Calculated properties

Within TASK, Cl added to a regular Si-Si bond near the nitridated SiO2/Si(001) interface (1.2 Å into the Si from interface 1) (remark: one site in one model; the same calculation in HSE06 missed its lab check) is found to have a thermodynamic transition level ε(+1/-1) relative to the Si valence band maximum of 0.09 eV.
Within r²SCAN, an O vacancy with added H near the interface of HfO2/SiO2 on Si(001) (model 2) (0.8 Å into the amorphous SiO2 from interface 1, the upper (001) face of Si against SiO2) (remark: one site in one model; a metastable level in HSE06; the passivant doesn't stay bonded at the defect; includes a wider rearrangement of the stack; the same calculation in HSE06 missed its lab check) is found to have a thermodynamic transition level ε(+1/0) relative to the Si valence band maximum of 0.51 eV.